compound & case & functional & result \\
\hline
low-cristobalite SiO₂(101) carrying 4.9 single (Q³) SiOH groups per 100 Å² & reaction O-H* + GeCl4 + H2O → O-GeCl3* + HCl + H2O (first ligand exchange), A_cell = 1.63 nm² & r²SCAN+rVV10 & d_Ge–O (newly formed bond, final state) 1.74 angstrom \\
H-terminated Ge(100)-(2×1) with one H per dimer atom & reaction Ge-H* + Ti(OiPr)4 → Ge-OiPr* + TiH(OiPr)3 (ligand's swap with surface hydrogen), in-plane supercell area 1.28 nm² & r²SCAN+rVV10 & d_Ge-O (new bond, final state) 1.79 angstrom \\